| crystal | space group | method | E_f [eV atom⁻¹] |
|---|---|---|---|
| tetragonal BaPbO₃ | I4/mcm, tetragonal | DFT-HSE06 | -1.69 |
| As4 Cd1 Mg1 Sn2 | I-4, tetragonal | DFT-PBEsol | -0.18 |